CNH(a) → NH(a) + C(a) on the ruthenium (10$\bar{1}$5) surface | rev-vdW-DF2 (remark: this method missed its lab check) | activation barrier from the adsorbed reactant 1.10 eV